Relaxed structures from a DFT study of Sb on Al's site in Ga3AlAs4 (P-43m)

They can include metastable forms and reference structures, such as a clean host or a free molecule. Learned potentials proposed many of the starting structures, and made any amorphous part.

A periodic cell (Al11As48Ga36Sb), relaxed in r2SCAN:
96
Lattice="5.6712 11.3425 5.6712 5.6712 5.6712 -11.3425 -5.6712 11.3425 -5.6712" pbc="T T T"
As 1.406 15.605 -12.772
Al 0.031 11.328 -11.358
Ga 2.833 14.187 -11.353
Ga 2.818 8.535 -11.324
Al -0.003 17.02 -11.348
Ga 2.844 19.852 -11.338
As 4.257 9.941 -9.922
As 1.421 12.761 -9.942
As -1.419 15.602 -9.935
As 4.259 15.594 -9.935
As 1.418 18.431 -9.933
As 4.264 21.267 -9.924
Ga 5.663 8.567 -8.455
Ga 2.829 11.353 -8.508
Ga 0.001 14.172 -8.527
Ga 5.669 14.174 -8.51
Ga 2.841 17.009 -8.52
Ga 5.679 19.841 -8.51
Ga 2.834 22.669 -8.502
Ga 5.652 25.474 -8.463
Ga 2.76 5.676 -8.438
As 4.246 7.093 -7.088
As 1.411 9.931 -7.092
As -1.416 12.763 -7.101
As 4.255 12.754 -7.088
As 1.424 15.58 -7.116
As 7.084 15.59 -7.087
As 4.259 18.424 -7.098
As 1.413 21.257 -7.088
As 7.093 21.273 -7.107
As 4.249 24.06 -7.058
As 7.094 9.96 -7.049
Ga 2.818 8.502 -5.673
Al -0.003 11.349 -5.678
Ga 8.439 14.114 -5.668
Ga -2.781 14.237 -5.682
Ga 2.834 14.173 -5.679
Al 0.027 17.002 -5.709
Al 5.67 17.011 -5.676
Ga 2.848 19.847 -5.679
Ga 2.838 25.515 -5.674
Al -0.014 5.66 -5.644
Al 5.638 11.33 -5.65
As 1.402 7.09 -4.254
As -1.427 9.934 -4.27
As 4.231 9.909 -4.252
As 1.415 12.758 -4.258
As -1.373 15.632 -4.254
As 4.261 15.587 -4.263
As 1.443 18.385 -4.303
As 7.085 18.427 -4.256
As 4.311 21.255 -4.3
As 7.044 12.715 -4.234
As -4.113 12.948 -4.114
As 9.689 15.415 -4.056
Ga 0.021 2.866 -2.858
Ga 0.007 19.784 -2.911
Ga 2.907 22.688 -2.915
Ga -2.839 5.679 -2.841
Ga 2.837 5.682 -2.846
Ga -0.01 8.517 -2.842
Ga 5.668 8.502 -2.842
Ga 2.829 11.339 -2.835
Ga -2.804 11.351 -2.808
Ga 0.009 14.18 -2.835
Ga 5.668 14.177 -2.828
Ga -2.83 17.016 -2.834
Ga 2.846 16.996 -2.842
Ga 5.673 19.845 -2.837
As 1.616 21.086 -1.658
As 1.424 4.269 -1.418
As -1.418 7.094 -1.421
As 4.258 7.083 -1.422
As 1.412 9.923 -1.419
As -1.391 12.764 -1.397
As 4.249 12.754 -1.417
As 1.423 15.596 -1.413
As 7.046 15.585 -1.364
As -1.411 18.436 -1.416
As 4.288 18.391 -1.427
Al 0 5.681 -0.003
Ga 2.836 8.503 -0.009
Al 0.009 11.338 0.003
Al 5.674 11.34 -0.008
Ga 2.837 14.171 0.002
Al 0.003 17.013 -0.003
Ga 2.88 19.803 -0.023
Sb 0.043 22.6 0.037
As 1.42 7.088 1.416
As 4.261 9.918 1.404
As 1.414 12.753 1.409
As 7.091 12.757 1.411
As 4.237 15.605 1.417
As 1.41 18.443 1.406
Ga 2.819 11.321 2.812
As 4.171 12.853 4.166

A periodic cell (Al11As48Ga36Sb, charge -1, atomic moments summing to 0.5 μB), relaxed in r2SCAN:
96
Lattice="5.6712 11.3425 5.6712 5.6712 5.6712 -11.3425 -5.6712 11.3425 -5.6712" pbc="T T T"
As 1.573 18.711 -15.437
As 1.394 15.609 -12.79
Ga 2.815 14.192 -11.37
Al -0.011 17.014 -11.36
Ga 2.841 19.855 -11.341
As 4.222 9.933 -9.956
As 1.411 12.759 -9.949
As -1.434 15.603 -9.944
As 4.247 15.593 -9.947
As 1.405 18.432 -9.939
As 4.257 21.269 -9.922
Ga 5.629 8.603 -8.466
Ga 2.819 11.343 -8.529
Ga -0.016 14.169 -8.538
Ga 5.66 14.181 -8.518
Ga 2.834 17.01 -8.527
Ga 5.687 19.845 -8.513
Ga 2.833 22.67 -8.495
Ga 5.62 25.487 -8.49
As 4.235 7.093 -7.104
As 1.397 9.933 -7.103
As -1.435 12.765 -7.107
As 4.245 12.75 -7.1
As 1.412 15.577 -7.124
As 7.078 15.607 -7.118
As 4.254 18.425 -7.104
As 7.109 21.249 -7.094
As 1.405 21.255 -7.09
As 7.079 9.966 -7.045
As 4.252 24.049 -7.048
Ga 8.569 19.781 -5.751
Ga 2.805 8.499 -5.686
Al -0.019 11.345 -5.682
Ga 8.406 14.121 -5.704
Ga 2.829 14.172 -5.686
Ga -2.799 14.273 -5.711
Al 0.025 17.01 -5.713
Al 5.67 17.006 -5.68
Ga 2.845 19.847 -5.68
Al 5.704 22.648 -5.687
Al 5.631 11.339 -5.645
Sb -5.138 10.809 -5.144
As 1.392 7.089 -4.26
As -1.449 9.938 -4.277
As 4.219 9.906 -4.259
As 1.404 12.761 -4.265
As -1.374 15.637 -4.264
As 4.255 15.584 -4.267
As 1.439 18.388 -4.301
As 7.08 18.452 -4.288
As 4.295 21.257 -4.287
As 7.043 12.719 -4.232
As 9.649 15.428 -4.1
Ga 2.811 5.672 -2.851
Ga -0.03 8.521 -2.856
Ga -0.032 19.792 -2.94
Ga 2.869 22.711 -2.94
Ga 5.655 8.501 -2.841
Ga 2.816 11.338 -2.837
Ga -2.821 11.386 -2.821
Ga 0.001 14.183 -2.831
Ga 5.664 14.177 -2.826
Ga 2.848 16.998 -2.839
Ga 8.405 17.04 -2.803
Ga 5.666 19.832 -2.844
As 1.574 21.096 -1.7
As 1.385 4.261 -1.449
As -1.436 7.089 -1.435
As 4.241 7.079 -1.426
As 1.396 9.921 -1.424
As -1.377 12.763 -1.376
As 4.239 12.755 -1.419
As 1.42 15.598 -1.415
As 7.058 15.587 -1.376
As -1.424 18.435 -1.426
As 4.293 18.38 -1.421
Ga 2.849 19.818 -0.051
Al -0.013 5.674 -0.012
Ga 2.824 8.51 -0.011
Al 0.028 11.347 0.027
Al 5.663 11.334 -0.004
Ga 2.83 14.174 0.015
Ga 8.498 14.159 -0.005
Al -0.004 17.015 -0.005
Al 5.656 16.98 0.03
As 1.408 7.085 1.408
As 4.225 9.937 1.405
As 1.441 12.743 1.441
As 7.052 12.781 1.408
As 4.249 15.579 1.435
As 1.402 18.442 1.403
Ga 2.831 5.669 2.831
Ga 2.815 17.002 2.814
Ga 2.906 11.402 2.906
Ga 5.59 14.111 2.897
As 4.398 12.615 4.398

A periodic cell (Al11As48Ga36Sb, charge +1, atomic moments summing to 0.6 μB), relaxed in r2SCAN:
96
Lattice="5.6712 11.3425 5.6712 5.6712 5.6712 -11.3425 -5.6712 11.3425 -5.6712" pbc="T T T"
As 1.541 18.562 -15.47
Ga 2.836 11.342 -14.175
Ga 0.022 14.129 -14.128
Ga 2.877 16.985 -14.134
As 4.252 12.756 -12.759
As 1.413 15.595 -12.747
As 4.268 18.435 -12.742
Ga 2.795 8.548 -11.309
Al 0.008 11.341 -11.342
Al 5.671 11.35 -11.34
Ga -2.832 14.179 -11.34
Ga 2.842 14.172 -11.336
Al 0.003 17.016 -11.331
Al 5.671 17.004 -11.34
Ga 2.834 19.845 -11.334
Sb 5.674 28.335 -11.338
As 4.252 9.94 -9.921
As 1.418 12.756 -9.929
As 7.088 12.757 -9.922
As -1.415 15.596 -9.927
As 4.255 15.594 -9.927
As 1.418 18.43 -9.919
As 7.076 18.429 -9.934
As 4.253 21.263 -9.923
As 7.082 24.093 -9.93
Ga -2.783 11.368 -8.559
Ga 2.782 5.697 -8.452
Ga 0.001 8.508 -8.501
Ga 5.641 8.553 -8.459
Ga 2.827 11.349 -8.497
Ga 8.502 11.337 -8.51
Ga 0.006 14.177 -8.516
Ga 5.658 14.167 -8.511
Ga 2.837 17.007 -8.509
Ga 8.466 16.973 -8.545
Ga 5.667 19.842 -8.507
Ga 2.833 22.668 -8.502
As 9.807 18.546 -7.204
As 4.251 7.087 -7.075
As 1.414 9.925 -7.084
As 7.091 9.942 -7.063
As -1.406 12.758 -7.089
As 4.251 12.755 -7.084
As 1.418 15.588 -7.098
As 7.071 15.589 -7.086
As 4.252 18.427 -7.093
As 1.411 21.258 -7.089
As 7.075 21.278 -7.098
As 4.242 24.079 -7.069
Al -0.001 5.668 -5.661
Ga 2.825 8.506 -5.663
Al 0.009 11.344 -5.666
Al 5.649 11.335 -5.659
Ga 8.448 14.119 -5.695
Ga -2.789 14.224 -5.699
Ga 2.831 14.174 -5.676
Al 0.01 17.006 -5.692
Al 5.657 17.009 -5.673
Ga 2.836 19.845 -5.679
Ga -2.787 8.458 -5.647
As 1.411 7.085 -4.25
As -1.407 9.924 -4.255
As 4.242 9.918 -4.251
As 4.252 15.587 -4.258
As 1.431 18.403 -4.278
As 7.075 18.425 -4.256
As 4.276 21.255 -4.275
As 7.063 12.732 -4.237
As 1.42 12.759 -4.25
As -1.394 15.614 -4.249
As 9.773 15.454 -4.112
Ga 0.031 2.877 -2.874
Ga -0.025 19.791 -2.893
Ga 2.843 5.677 -2.842
Ga 0.004 8.501 -2.826
Ga 5.664 8.503 -2.839
Ga 2.831 11.335 -2.832
Ga 0.006 14.174 -2.834
Ga 5.661 14.174 -2.834
Ga 2.839 16.998 -2.836
As 1.558 21.125 -1.567
As 1.419 4.269 -1.416
As 4.256 7.083 -1.418
As 1.414 9.922 -1.413
As 4.247 12.755 -1.417
As 1.418 15.592 -1.415
As 7.066 15.583 -1.394
As -1.416 18.419 -1.415
As 4.271 18.408 -1.426
Ga 2.83 8.494 -0.009
Al 5.668 11.338 -0.013
Ga 2.833 14.17 -0.001
Al -0.002 16.998 -0.001
As 4.254 9.918 1.402
As 7.084 12.754 1.407
As 4.242 15.607 1.407

A periodic cell (Al5As24Ga18Sb, charge -1, atomic moments summing to 0.4 μB), relaxed in r2SCAN with forces of up to 0.21 eV/Å left:
48
Lattice="-5.6712 -5.6712 5.6712 -5.6712 5.6712 5.6712 -5.6712 0 -11.3425" pbc="T T T"
As -7.053 1.349 -7.171
As -9.915 -1.456 -7.085
As -9.917 4.208 -7.031
Al -5.662 -0.043 -5.766
Ga -8.453 -2.852 -5.685
Ga -8.445 2.77 -5.737
As -4.279 1.373 -4.366
As -12.724 -1.434 -4.253
As -7.035 -1.431 -4.288
As -9.868 1.371 -4.294
As -9.808 -4.236 -4.196
As -12.781 4.094 -4.18
Ga -2.869 -0.088 -2.95
Ga -8.459 -0.028 -2.872
Ga -11.292 -2.847 -2.84
Ga -14.183 -0.084 -2.806
Ga -11.286 2.73 -2.834
As -7.037 1.421 -1.503
As -7.087 -4.244 -1.445
As -4.214 -1.466 -1.434
As -9.897 -1.401 -1.433
As -12.748 1.366 -1.425
As -9.884 4.19 -1.447
Al -5.633 0.029 -0.098
Ga -8.489 -2.826 -0.02
Al -11.317 -0.011 -0.012
Ga -8.447 2.79 -0.034
As -7.033 -1.354 1.309
As -12.711 -1.462 1.365
As -9.884 1.395 1.39
As -4.22 1.38 1.381
As -7.036 4.202 1.385
Ga -5.608 -2.802 2.734
Ga -11.266 -2.832 2.786
Ga -14.113 -0.082 2.821
Ga -2.838 -0.069 2.808
Ga -8.471 -0.034 2.807
Ga -11.303 2.809 2.807
Ga -5.593 2.808 2.831
As -7.632 -3.715 3.626
As -7.05 1.389 4.218
As -9.947 -1.367 4.254
Sb -6.092 -5.25 5.618
Al -11.368 0.025 5.644
Ga -8.499 -2.821 5.69
Al -5.656 -0.02 5.657
Ga -8.487 2.748 5.66
As -9.903 1.351 7.084

A periodic cell (Al5As24Ga18Sb, charge +2), relaxed in HSE06:
48
Lattice="-5.6712 -5.6712 5.6712 -5.6712 5.6712 5.6712 -5.6712 0 -11.3425" pbc="T T T"
As -7.081 1.42 -7.079
Ga -8.46 -2.791 -5.716
Al -5.668 -0.001 -5.659
Ga -8.466 2.81 -5.61
As -9.921 1.407 -4.253
As -9.842 -4.175 -4.176
As -7.084 -1.411 -4.248
Ga -2.886 -0.052 -2.881
Ga -11.38 -2.789 -2.791
Ga -8.499 -0.002 -2.829
Ga -11.281 2.811 -2.802
Ga -5.669 2.825 -2.825
As -7.084 -4.245 -1.417
As -9.914 -1.411 -1.411
As -4.28 -1.413 -1.422
As -12.743 1.418 -1.412
As -7.093 1.419 -1.42
As -9.923 4.26 -1.4
Ga -8.508 -2.844 -0.002
Al -11.323 0.001 0.007
Al -5.694 0 -0.008
Ga -8.508 2.82 -0.002
As -9.931 -4.245 1.414
As -12.735 -1.414 1.42
As -7.103 -1.412 1.409
As -9.922 1.419 1.418
As -4.272 1.417 1.409
As -7.093 4.26 1.399
As -1.501 -1.488 1.495
Ga -5.636 -2.789 2.788
Ga -8.517 -0.002 2.827
Ga -11.346 2.825 2.822
Ga -5.733 2.81 2.799
Ga -14.13 -0.052 2.879
Ga -2.876 0.062 2.871
As -7.173 -4.175 4.174
As -9.932 -1.41 4.246
As -4.262 -1.41 4.258
As -7.093 1.407 4.251
Ga -8.55 2.81 5.607
Sb -5.673 -5.665 5.671
Ga -8.556 -2.791 5.713
Al -11.349 0 5.658
Al -5.673 0.016 5.671
As -7.083 -1.41 7.083
As -9.934 1.42 7.077
Ga -8.469 0.062 8.469
As -9.843 -1.489 9.845

A periodic cell (Al5As24Ga18Sb, charge +1, net moment 1 μB), relaxed in HSE06:
48
Lattice="-5.6712 -5.6712 5.6712 -5.6712 5.6712 5.6712 -5.6712 0 -11.3425" pbc="T T T"
As -9.934 -1.403 -7.078
As -7.067 1.408 -7.088
Sb -11.33 -5.662 -5.663
Ga -8.454 -2.776 -5.694
Al -11.34 0.021 -5.67
Al -5.65 0.013 -5.669
Ga -8.456 2.804 -5.635
As -12.745 -1.404 -4.262
As -9.919 1.418 -4.253
As -7.066 -1.382 -4.25
As -9.786 -4.104 -4.111
Ga -14.139 0.041 -2.859
Ga -2.882 -0.024 -2.879
Ga -11.361 -2.775 -2.781
Ga -5.675 -2.831 -2.842
Ga -8.501 0.009 -2.833
Ga -11.299 2.808 -2.791
As -7.073 -4.23 -1.396
As -9.916 -1.379 -1.395
As -4.271 -1.408 -1.424
As -12.745 1.416 -1.392
As -7.088 1.428 -1.424
As -9.915 4.265 -1.403
Ga -8.502 -2.815 0.001
Al -11.328 0.014 0.029
Al -5.683 0.007 -0.021
Ga -8.508 2.827 -0.002
As -9.929 -4.226 1.402
As -12.742 -1.407 1.425
As -7.091 -1.388 1.408
As -9.921 1.431 1.43
As -4.265 1.411 1.394
As -7.098 4.263 1.402
Ga -11.339 -2.832 2.843
Ga -5.65 -2.787 2.796
Ga -8.511 0.006 2.835
Ga -5.716 2.804 2.787
Ga -14.126 -0.018 2.883
Ga -2.871 0.043 2.861
As -7.217 -4.127 4.135
As -4.13 4.118 4.127
As -9.943 -1.386 4.252
As -7.092 1.415 4.254
Ga -8.559 2.802 5.628
Ga -8.555 -2.78 5.698
Al -11.353 0.01 5.676
As -9.94 1.409 7.093
As -7.213 4.124 7.206

A periodic cell (Al5As24Ga18Sb), relaxed in HSE06:
48
Lattice="-5.6712 -5.6712 5.6712 -5.6712 5.6712 5.6712 -5.6712 0 -11.3425" pbc="T T T"
As -7.056 1.371 -7.099
Ga -8.471 -2.791 -5.663
Al -5.644 -0.007 -5.683
Ga -8.443 2.771 -5.653
As -7.065 -1.381 -4.252
As -9.926 1.415 -4.253
As -9.773 -4.075 -4.05
Ga -14.142 -0.005 -2.852
Ga -2.889 -0.008 -2.881
Ga -11.361 -2.775 -2.768
Ga -5.681 -2.832 -2.839
Ga -8.514 0.002 -2.838
Ga -11.328 2.802 -2.795
As -7.079 -4.224 -1.379
As -9.937 -1.357 -1.381
As -4.262 -1.427 -1.429
As -12.767 1.407 -1.385
As -7.088 1.417 -1.436
As -9.909 4.242 -1.407
Ga -8.515 -2.799 -0.001
Sb -16.956 0.02 -0.044
Al -11.345 0.026 0.045
Al -5.68 -0.01 -0.046
Ga -8.503 2.814 0
As -9.942 -4.23 1.381
As -12.759 -1.41 1.426
As -7.09 -1.38 1.401
As -9.926 1.427 1.439
As -4.266 1.382 1.368
As -7.103 4.258 1.408
Ga -11.344 -2.83 2.834
Ga -5.678 -2.801 2.8
Ga -8.512 -0.001 2.841
Ga -2.862 0.01 2.836
Ga -5.702 2.773 2.765
Ga -14.135 -0.005 2.89
As -7.278 -4.094 4.112
As -4.088 4.019 4.077
As -9.969 -1.37 4.254
As -4.262 -1.419 4.257
As -7.093 1.409 4.253
Ga -8.574 -2.775 5.685
Al -11.368 0.019 5.69
Al -5.662 0.01 5.661
Ga -8.555 2.79 5.652
As -7.065 -1.412 7.066
As -9.945 1.39 7.112
As -7.193 4.123 7.182

A periodic cell (Al5As24Ga18Sb, charge -1, net moment 1 μB), relaxed in HSE06 with forces of up to 0.13 eV/Å left:
48
Lattice="-5.6712 -5.6712 5.6712 -5.6712 5.6712 5.6712 -5.6712 0 -11.3425" pbc="T T T"
As -7.039 1.386 -7.106
Ga -8.456 -2.719 -5.701
Al -11.336 0.003 -5.669
Al -5.606 0.02 -5.676
Ga -8.481 2.804 -5.706
Sb -10.761 5.13 -5.119
As -7.038 -1.352 -4.261
As -9.936 1.435 -4.259
As -9.766 -3.932 -4.075
Ga -5.674 -2.814 -2.829
Ga -11.379 -2.713 -2.772
Ga -8.515 0.015 -2.845
Ga -2.75 0.103 -2.774
Ga -11.387 2.801 -2.801
As -4.24 -1.382 -1.463
As -7.06 -4.233 -1.379
As -9.922 -1.349 -1.362
As -12.78 1.384 -1.36
As -7.081 1.426 -1.428
As -9.926 4.256 -1.44
Ga -8.489 -2.803 0.014
Al -5.661 -0.01 -0.033
Ga -8.52 2.837 -0.015
Al -11.351 0.012 0.067
As -4.238 1.417 1.331
As -9.885 -4.24 1.423
As -12.787 -1.415 1.429
As -7.062 -1.392 1.418
As -9.928 1.436 1.441
As -7.133 4.277 1.403
As -1.64 -1.588 1.524
Ga -5.731 2.768 2.713
Ga -11.332 -2.825 2.825
Ga -8.512 -0.01 2.834
Ga -2.884 0.043 2.837
Ga -14.168 0.054 2.85
Ga -5.755 -2.876 2.892
As -4.139 4.058 3.997
As -4.281 -1.397 4.236
As -7.091 1.408 4.244
As -9.929 -1.41 4.262
As -6.923 -4.379 4.401
Ga -8.438 -2.878 5.569
Ga -8.602 2.78 5.61
Al -11.346 -0.008 5.688
As -7.102 -1.399 7.053
As -9.98 1.418 7.103
Ga -8.494 0.032 8.459

A periodic cell (Al5As24Ga18Sb, charge -2), relaxed in HSE06:
48
Lattice="-5.6712 -5.6712 5.6712 -5.6712 5.6712 5.6712 -5.6712 0 -11.3425" pbc="T T T"
As -7.056 1.371 -7.162
Ga -8.517 -2.697 -5.735
Al -5.607 0.049 -5.704
Ga -8.46 2.778 -5.731
As -7.023 -1.324 -4.306
As -9.937 1.443 -4.262
As -9.335 -3.549 -3.659
Ga -8.529 -0.014 -2.861
Ga -5.758 -2.823 -2.786
Ga -11.409 -2.708 -2.837
Ga -2.81 0.098 -2.836
Ga -11.406 2.778 -2.782
As -4.265 -1.378 -1.455
As -9.976 -1.321 -1.358
As -12.82 1.38 -1.355
As -7.097 1.419 -1.437
As -9.95 4.167 -1.365
Ga -8.473 -2.813 -0.076
Al -5.662 0.024 -0.028
Ga -8.499 2.806 0.038
Al -11.357 0.048 0.085
Sb -16.377 -0.125 0.625
As -9.889 -4.206 1.37
As -12.724 -1.489 1.395
As -7.095 -1.369 1.373
As -4.237 1.444 1.351
As -7.104 4.282 1.417
As -9.954 1.457 1.489
Ga -14.417 -0.216 2.611
Ga -5.801 -2.858 2.834
Ga -11.31 -2.848 2.835
Ga -8.53 -0.009 2.833
Ga -2.859 -0.006 2.778
Ga -5.708 2.806 2.777
As -4.319 -1.378 4.184
As -12.826 1.321 4.21
As -7.105 1.414 4.245
As -4.22 4.137 4.176
As -7.015 -4.348 4.294
As -9.954 -1.385 4.271
Ga -8.472 -2.872 5.536
Ga -8.574 2.819 5.628
Al -11.372 0.049 5.675
Al -5.673 0.016 5.67
As -7.149 -1.381 7.029
As -9.971 1.429 7.107
As -7.152 4.142 7.117
Ga -8.544 -0.004 8.498

A periodic cell (Al5As24Ga18Sb, charge -4), relaxed in HSE06:
48
Lattice="-5.6712 -5.6712 5.6712 -5.6712 5.6712 5.6712 -5.6712 0 -11.3425" pbc="T T T"
As -7.127 1.339 -7.166
Ga -8.542 2.788 -5.773
Ga -8.722 -2.98 -5.711
Al -5.617 0.044 -5.724
As -7.059 -1.364 -4.387
As -9.956 1.41 -4.281
As -9.358 -3.253 -3.358
Ga -8.533 -0.054 -2.898
Ga -2.784 0.011 -2.851
Ga -11.46 2.821 -2.892
Ga -5.646 2.777 -2.891
Ga -5.742 -2.765 -2.828
Ga -11.516 -2.641 -2.726
As -7.104 1.387 -1.467
As -9.972 4.219 -1.474
As -4.242 -1.44 -1.433
As -12.809 1.391 -1.422
As -9.986 -1.226 -1.262
Ga -8.492 -2.821 -0.085
Al -5.67 -0.019 -0.06
Ga -8.548 2.813 -0.053
Al -11.431 0.092 0.118
Sb -15.999 0.468 0.57
As -9.864 -4.255 1.366
As -12.758 -1.517 1.391
As -7.102 -1.405 1.369
As -4.237 1.338 1.354
As -7.103 4.168 1.383
As -9.967 1.48 1.47
Ga -14.376 -0.075 2.593
Ga -2.807 -0.162 2.731
Ga -5.809 -2.903 2.839
Ga -8.551 -0.025 2.809
Ga -5.658 2.727 2.779
As -9.945 -1.466 4.243
As -4.324 -1.446 4.199
As -12.77 1.335 4.197
As -7.145 1.38 4.231
As -4.366 4.177 4.234
As -7.007 -4.414 4.3
Ga -8.473 -2.947 5.562
Al -5.691 -0.016 5.648
Al -11.374 -0.039 5.658
Ga -8.557 2.771 5.742
As -7.039 4.238 6.912
As -7.189 -1.387 7.026
As -10.013 1.349 7.109
Ga -8.597 -0.076 8.549

A periodic cell (Al5As24Ga18Sb, charge -3, net moment 1 μB), relaxed in HSE06 with forces of up to 0.11 eV/Å left:
48
Lattice="-5.6712 -5.6712 5.6712 -5.6712 5.6712 5.6712 -5.6712 0 -11.3425" pbc="T T T"
As -7.071 1.37 -7.199
Ga -8.515 -2.667 -5.751
Ga -8.514 2.791 -5.79
Al -5.596 0.064 -5.743
As -6.999 -1.291 -4.324
As -9.958 1.439 -4.28
As -9.287 -3.396 -3.616
Ga -8.545 -0.017 -2.879
Ga -5.648 2.797 -2.858
Ga -5.76 -2.825 -2.805
Ga -11.421 -2.679 -2.845
Ga -2.804 0.044 -2.837
Ga -11.459 2.799 -2.833
As -4.262 -1.433 -1.453
As -12.85 1.377 -1.38
As -7.111 1.402 -1.447
As -9.962 4.149 -1.392
As -9.985 -1.295 -1.333
Ga -8.478 -2.815 -0.075
Al -5.668 -0.012 -0.057
Ga -8.532 2.782 0.026
Al -11.402 0.049 0.086
Sb -16.263 0.191 0.751
As -4.239 1.381 1.327
As -9.875 -4.229 1.367
As -12.747 -1.523 1.38
As -7.092 -1.394 1.375
As -7.112 4.208 1.415
As -9.973 1.43 1.486
Ga -14.418 -0.207 2.603
Ga -2.818 -0.078 2.719
Ga -5.803 -2.905 2.834
Ga -8.543 -0.036 2.832
Ga -5.663 2.757 2.776
As -4.325 -1.386 4.151
As -12.834 1.313 4.199
As -7.126 1.389 4.226
As -4.358 4.183 4.243
As -7.01 -4.399 4.304
As -9.964 -1.426 4.268
Ga -8.476 -2.916 5.538
Al -11.407 -0.005 5.67
Al -5.689 -0.001 5.652
Ga -8.583 2.764 5.672
As -7.181 -1.38 7.018
As -7.101 4.175 6.982
As -10.004 1.36 7.103
Ga -8.605 -0.072 8.538

A periodic cell (Al5As24Ga18Sb, charge -2, net moment 2 μB), relaxed in HSE06:
48
Lattice="-5.6712 -5.6712 5.6712 -5.6712 5.6712 5.6712 -5.6712 0 -11.3425" pbc="T T T"
As -7.105 1.37 -7.148
Ga -8.547 2.808 -5.765
Ga -8.494 -2.764 -5.737
Al -5.609 0.073 -5.712
Sb -10.742 -5.35 -5.117
As -7.023 -1.312 -4.319
As -9.951 1.43 -4.273
As -9.251 -3.492 -3.564
Ga -8.533 -0.008 -2.864
Ga -11.441 2.814 -2.866
Ga -5.687 2.837 -2.861
Ga -11.416 -2.765 -2.814
Ga -5.732 -2.804 -2.821
Ga -2.828 0.018 -2.838
As -4.265 -1.429 -1.434
As -12.804 1.375 -1.408
As -7.106 1.412 -1.442
As -9.974 4.215 -1.445
As -9.98 -1.317 -1.349
Ga -8.485 -2.798 -0.046
Al -5.671 -0.006 -0.039
Ga -8.538 2.821 -0.018
Al -11.372 0.06 0.071
As -9.891 -4.207 1.386
As -12.794 -1.452 1.371
As -7.079 -1.401 1.398
As -4.241 1.38 1.355
As -7.121 4.216 1.41
As -9.954 1.454 1.464
Ga -5.749 -2.889 2.848
Ga -14.229 -0.062 2.793
Ga -2.827 -0.08 2.754
Ga -8.53 -0.018 2.826
Ga -5.679 2.763 2.778
As -4.299 -1.41 4.209
As -7.12 1.396 4.237
As -4.35 4.191 4.221
As -7.033 -4.367 4.286
As -9.946 -1.427 4.255
As -12.734 1.363 4.288
Ga -8.479 -2.901 5.582
Al -11.345 -0.029 5.711
Al -5.686 0.002 5.658
Ga -8.567 2.775 5.676
As -7.131 -1.413 7.039
As -7.103 4.202 6.988
As -9.96 1.364 7.123
Ga -8.561 -0.081 8.533

A periodic cell (Al5As24Ga18Sb, charge +2), relaxed in DD-RSH-CAM:
48
Lattice="-5.6712 -5.6712 5.6712 -5.6712 5.6712 5.6712 -5.6712 0 -11.3425" pbc="T T T"
As -7.078 1.416 -7.076
Ga -8.459 -2.791 -5.716
Al -5.668 0 -5.658
Ga -8.465 2.809 -5.61
As -9.924 1.404 -4.256
As -9.841 -4.175 -4.175
As -7.082 -1.408 -4.25
Ga -2.887 -0.053 -2.882
Ga -11.38 -2.789 -2.79
Ga -8.499 -0.002 -2.829
Ga -11.28 2.811 -2.801
Ga -5.67 2.825 -2.825
As -15.513 -1.49 -1.499
As -7.081 -4.246 -1.415
As -9.915 -1.409 -1.409
As -4.284 -1.409 -1.418
As -12.74 1.414 -1.41
As -7.09 1.417 -1.417
As -9.926 4.264 -1.397
Ga -8.508 -2.844 -0.003
Al -11.322 0.001 0.006
Al -5.695 0.001 -0.007
Ga -8.508 2.822 -0.002
As -9.934 -4.246 1.412
As -12.732 -1.41 1.417
As -7.102 -1.41 1.407
As -9.924 1.418 1.415
As -4.275 1.414 1.407
As -7.089 4.264 1.395
As -1.502 -1.489 1.497
Ga -5.636 -2.789 2.788
Ga -8.516 -0.001 2.827
Ga -11.345 2.825 2.822
Ga -5.734 2.81 2.798
Ga -14.129 -0.054 2.879
Ga -2.877 0.063 2.873
As -7.174 -4.175 4.174
As -9.934 -1.407 4.248
As -4.265 -1.409 4.261
As -7.09 1.404 4.254
Ga -8.551 2.81 5.606
Sb -5.672 -5.666 5.67
Ga -8.558 -2.791 5.713
Al -11.348 0.001 5.657
Al -5.673 0.015 5.671
As -7.08 -1.409 7.08
As -9.937 1.417 7.074
Ga -8.467 0.062 8.467

A periodic cell (Al5As24Ga18Sb, charge +1, net moment 1 μB), relaxed in DD-RSH-CAM:
48
Lattice="-5.6712 -5.6712 5.6712 -5.6712 5.6712 5.6712 -5.6712 0 -11.3425" pbc="T T T"
As -9.939 -1.399 -7.072
As -7.062 1.404 -7.085
Sb -11.331 -5.661 -5.662
Ga -8.454 -2.777 -5.694
Al -11.341 0.022 -5.669
Al -5.65 0.014 -5.668
Ga -8.456 2.803 -5.635
As -12.74 -1.4 -4.267
As -7.061 -1.378 -4.254
As -9.922 1.414 -4.256
As -9.789 -4.108 -4.114
Ga -14.139 0.04 -2.86
Ga -2.882 -0.025 -2.88
Ga -11.361 -2.775 -2.781
Ga -5.675 -2.83 -2.843
Ga -8.501 0.008 -2.834
Ga -11.299 2.808 -2.792
As -7.069 -4.234 -1.392
As -9.921 -1.374 -1.39
As -4.276 -1.404 -1.419
As -12.741 1.412 -1.389
As -7.083 1.423 -1.42
As -9.919 4.269 -1.398
Ga -8.502 -2.816 0
Al -11.328 0.015 0.03
Al -5.684 0.008 -0.02
Ga -8.508 2.826 -0.003
As -9.933 -4.23 1.398
As -12.738 -1.403 1.42
As -7.087 -1.384 1.403
As -9.925 1.427 1.426
As -4.269 1.407 1.391
As -7.093 4.267 1.397
Ga -11.339 -2.832 2.843
Ga -5.65 -2.787 2.796
Ga -8.511 0.005 2.835
Ga -5.716 2.804 2.786
Ga -14.126 -0.019 2.883
Ga -2.871 0.041 2.861
As -7.213 -4.131 4.139
As -4.135 4.123 4.132
As -9.947 -1.381 4.257
As -7.087 1.411 4.257
Ga -8.559 2.802 5.628
Ga -8.555 -2.781 5.697
Al -11.354 0.011 5.677
As -9.944 1.405 7.09
As -7.208 4.128 7.202
